Simulation summary

At the r²SCAN+rVV10 level, SiMe3Cl adsorbed on bare TiN(111), ending in Ti (molecular adsorbate, areal density 1.08 nm⁻²) (remark: this method missed its lab check; the slab's magnetism is unchecked; the slab's magnetism is probably much exaggerated; at best metastable, as a reacted form is lower in r2SCAN+rVV10) shows an Ead (negative values indicate attraction to the surface) of -0.90 eV.
According to rev-vdW-DF2, HCHO adsorbed on the (111) facet of CoSi2 with Si as the terminating layer (remark: this method missed its lab check) has an adsorption energy, with more negative values meaning stronger binding of -1.22 eV and an energy of formation from CH4(g), H2O(g) and H2(g) of 1.11 eV.
At the ωB97M-V//r²SCAN+rVV10 level, AlMe2Cl adsorbed on Ge(111), with one Cl on each top Ge atom (coverage 0.80 per nm², intact) (remark: not checked against measurements; counts from the monomer, though the vapour can be largely dimers) shows an Ead (negative values indicate attraction to the surface) of -0.41 eV.
According to ωB97M-V//r²SCAN+rVV10, W(NtBu)2(NMe2)2 adsorbed on Si(111), with one CH3 on each top Si atom (molecular adsorbate, areal density 0.65 nm⁻²) (remark: not checked against measurements) has an Ead (negative values indicate attraction to the surface) of -0.73 eV.
According to rev-vdW-DF2//r²SCAN+rVV10, HF on GaN(10-10) with each top-layer Ga capped by one F and each top-layer N by one H (molecular adsorbate, areal density 1.01 nm⁻²) (remark: not checked against measurements) has an Ead (negative values indicate attraction to the surface) of -0.50 eV.
According to rev-vdW-DF2//r²SCAN+rVV10, O3 on free-standing single-layer h-BN (molecular adsorbate, areal density 0.74 nm⁻²) (remark: not checked against measurements) has an Ead (negative values indicate attraction to the surface) of -0.22 eV.
According to ωB97M-V//r²SCAN+rVV10, SiMe2(OMe)2 adsorbed on α-cristobalite SiO2(101) with 4.9 single silanols per nm² (molecular adsorbate, areal density 0.61 nm⁻²) (remark: the same calculation in r2SCAN+rVV10 missed its lab check) has an Ead (negative values indicate attraction to the surface) of -1.06 eV.
According to RPA+rSE@PBEsol//r²SCAN+rVV10, EtOH adsorbed on Si0.5Ge0.5(100)-(2×1), with one H on each dimer atom (coverage 0.82 per nm², intact) (remark: not checked against measurements; one random arrangement of the alloy) has an Ead (negative values indicate attraction to the surface) of -0.37 eV.
According to rev-vdW-DF2//r²SCAN+rVV10, ZnMe2 adsorbed on hydroxylated monoclinic ZrO2(-111), with 4.5 bridging OH per nm² (molecular adsorbate, areal density 0.75 nm⁻²) (remark: not checked against measurements; a bond of the surface opens) has an Ead (negative values indicate attraction to the surface) of -0.89 eV.
According to rev-vdW-DF2//r²SCAN+rVV10, H2S on a fluorinated bixbyite In2O3(111) slab with 3.4 F in bridging sites per nm² (molecular adsorbate, areal density 0.56 nm⁻²) (remark: not checked against measurements; at best metastable, as a reacted form is lower in r2SCAN+rVV10) has an Ead (negative values indicate attraction to the surface) of -0.77 eV.
At the r²SCAN+rVV10 level, MgCp2 adsorbed on Ru(0001), with a full layer of H in fcc hollows (coverage 0.99 per nm², intact) (remark: not checked against measurements) shows an Ead (negative values indicate attraction to the surface) of -0.62 eV.
At the optB88-vdW//rev-vdW-DF2 level, NiCl2 adsorbed on the (111) facet of NiSi2 with Si as the terminating layer (remark: the same calculation in rev-vdW-DF2 missed its lab check) shows an adsorption energy, with more negative values meaning stronger binding of -3.18 eV and an energy of formation from Ni(s), HCl(g) and H2(g) of -1.91 eV.
According to rev-vdW-DF2, CHF3 adsorbed on the clean Ir(111) surface (molecular adsorbate, areal density 0.98 nm⁻²) (remark: the same calculation in r2SCAN+rVV10 missed its lab check) has an Ead (negative values indicate attraction to the surface) of -0.18 eV.
According to ωB97M-V//r²SCAN+rVV10, B2H6/a-Si3N4 (4.3 NH2 nm⁻², 4.3 NH nm⁻²) (molecular adsorbate, areal density 0.86 nm⁻²) (remark: not checked against measurements; one small patch, and a learned potential made the glass; the surface is metastable, as it has a lower form; at best metastable, as a reacted form is lower in r2SCAN+rVV10) has an Ead (negative values indicate attraction to the surface) of -0.43 eV.
At the RPBE//rev-vdW-DF2 level, MoOF3 on Mo(111) (remark: the same calculation in rev-vdW-DF2 missed its lab check; some starts fell apart, so it may be short-lived) shows an adsorption energy, with more negative values meaning stronger binding of -4.08 eV and a formation energy taking Mo(s), HF(g), H2O(g) and H2(g) as the reference states of -4.33 eV.
According to vdW-DF2, Hf(NMe2)4 adsorbed on bare NiAl(110) (molecular adsorbate, areal density 1.08 nm⁻²) (remark: the same calculation in r2SCAN+rVV10 missed its lab check) has an Ead (negative values indicate attraction to the surface) of -1.36 eV.
At the r²SCAN+rVV10 level, MgCp2 adsorbed on bare θ-TaN(0001), ending in Ta (molecular adsorbate, areal density 1.12 nm⁻²) (remark: this method missed its lab check; partly dissociated, with a bond stretched by over 18%; the surface is metastable, as it has a lower form; at best metastable, as a reacted form is lower in r2SCAN+rVV10) shows an Ead (negative values indicate attraction to the surface) of -3.71 eV.
At the r²SCAN+rVV10 level, O(ads) on bare RuAl(110), atomic adsorption (θ = 1.00 nm⁻²) (remark: this method missed its lab check) shows an Ead (negative values indicate attraction to the surface) of -6.14 eV and an E_ads (vs. ½ O2) of -3.31 eV.
According to RPBE-D3//r²SCAN+rVV10, octafluorocyclobutane adsorbed on amorphous Al2O3 with 7.2 OH per nm² (molecular adsorbate, areal density 0.90 nm⁻²) (remark: not checked against measurements; one small patch, and a learned potential made the glass; the surface is metastable, as it has a lower form; a bond of the surface opens) has an Ead (negative values indicate attraction to the surface) of -0.44 eV.
At the r²SCAN+rVV10 level, Me2O adsorbed on bare Cu(111) (molecular adsorbate, areal density 1.14 nm⁻²) (remark: this method missed its lab check) shows an Ead (negative values indicate attraction to the surface) of -0.61 eV.
At the HSE06-D3//r²SCAN+rVV10 level, SF4 precursor or gas species adsorbed on hydroxylated anatase TiO2(001), terminal OH site density 4.7/nm² (molecular adsorbate, areal density 0.78 nm⁻²) (remark: not checked against measurements; the real surface's reconstruction is left out; at best metastable, as a reacted form is lower in r2SCAN+rVV10) shows an Ead (negative values indicate attraction to the surface) of -0.52 eV.
According to r²SCAN+rVV10//rev-vdW-DF2, SiCl2F2 adsorbed on Si/Ti-terminated C54-TiSi2(131) (axes a < b < c) (remark: the same calculation in rev-vdW-DF2 missed its lab check) has an adsorption energy, with more negative values meaning stronger binding of -0.77 eV and a ΔE_form (ref. HF(g), SiH4(g), HCl(g), H2(g)) of -5.19 eV.
According to rev-vdW-DF2//r²SCAN+rVV10, GaMe3 adsorbed on fluorinated wurtzite ZnO(10-10), with 11.9 F per nm² (molecular adsorbate, areal density 0.75 nm⁻²) (remark: not checked against measurements; partly dissociated, with a bond stretched by over 18%; the surface is metastable, as it has a lower form; at best metastable, as a reacted form is lower in r2SCAN+rVV10; a bond of the surface opens) has an Ead (negative values indicate attraction to the surface) of -0.94 eV.
According to rev-vdW-DF2, AlH(CH3)I adsorbed on the (110) facet of Al3Ti with Al as the terminating layer (remark: this method missed its lab check) has an adsorption energy, with more negative values meaning stronger binding of -1.93 eV and a formation energy taking Al(s), CH4(g), HI(g) and H2(g) as the reference states of -1.83 eV.